| crystal | space group | case | measured | theory | workfunction [eV] |
|---|---|---|---|---|---|
| cubic Zr₃TiO(211) | #221 | - | - | r²SCAN+rVV10 | 3.68 |
| cubic Au₂HfAl(211) | #225 | - | - | r²SCAN | 4.17 |
| hexagonal Hf₂SiC(10-10) | #194 | - | - | r²SCAN | 3.85 |
| B2 RuAl(310) | #221 | - | - | r²SCAN | 4.18 |
| Mo2P | Pnma | (100) surface | - | r²SCAN | 4.13 |
| cubic TaNbC₂(100) | #227 | - | - | r²SCAN | 3.61 |
| La4RhSn4 | C2/m | (20-1) surface | - | r²SCAN | 2.47 |
| Nb9Mo2C9 | P-1 | (20-1) surface | - | r²SCAN | 3.74 |
| orthorhombic Ni₄GeB(210) | #62 | nonmagnetic calculation | - | r²SCAN | 4.96 |
| tetragonal NbNi₄As₂(210) | #136 | nonmagnetic calculation | - | r²SCAN | 4.25 |
| orthorhombic Au₅Zn(010) | #65 | - | - | r²SCAN | 4.90 |
| cubic Au₂TiAl(331) | #225 | - | - | r²SCAN | 4.55 |
| CoAl3 | Pnma | (101) surface, no spin | - | r²SCAN | 3.78 |
| monoclinic Nd₄Ti₂₆N₃₉(001) | #12 | - | - | r²SCAN | 2.92 |
| TiB2 | I41/amd | (112) surface | TiB2 (P6/mmm): work function = 4.19 eV | GGA-PBEsol | 4.59 |
| tetragonal Ti₃O₄(100) | #139 | - | - | r²SCAN | 2.43 |
| cubic Mg₃Co₂(110) | #213 | - | - | r²SCAN | 3.49 |
| CrVN2 | P63/mmc | (10-10) surface | - | r²SCAN | 4.69 |
| tetragonal ZrIrPt₂(221) | #123 | - | - | r²SCAN | 4.66 |
| trigonal Ru₂Pd(0001) | #164 | - | - | r²SCAN | 4.96 |
| orthorhombic TiNiSi(112) | #62 | nonmagnetic calculation | - | r²SCAN | 4.49 |
| orthorhombic CoRuP₂(110) | #26 | nonmagnetic calculation | - | r²SCAN | 5.29 |
| orthorhombic Sc₄Ti₃WN₈(101) | #59 | - | - | r²SCAN | 2.91 |
| orthorhombic Nd₅B₄C₄Se₂S₃(100) | #64 | - | - | r²SCAN+rVV10 | 5.26 |